Calculated properties

PBEsol on HSE06 geometries run on baddeleyite (zirconia), technetium-on-zirconium substitution, charge +2, spin 1/2, about C1 symmetry, nucleus: Zr with 7 O at 2.04 to 2.27 Å, 3.44 Å from the atom with the most spin (remark: hardly checked against measurements for such a metal; the isotropic part lacks core polarization) finished: axial hyperfine parameter b of ⁹¹Zr (defined by A∥ = a + 2b) = -2.21 MHz
HSE run on HZO in Pc, no. 7, vacancy–tungsten defect pair (Vac(O)–W(Hf)), polar orthorhombic phase, Hf and Zr in alternate (001) planes, charge +3, spin 1/2, on the O site with 2 Hf and 2 Zr at a mean 2.19 Å, about C1 symmetry, nucleus: Zr with 7 O at 2.03 to 2.32 Å, 3.4 Å from the atom with the most spin (remark: hardly checked against measurements for such a metal; the isotropic part lacks core polarization) finished: axial hyperfine parameter b of ⁹¹Zr (defined by A∥ = a + 2b) = -1.48 MHz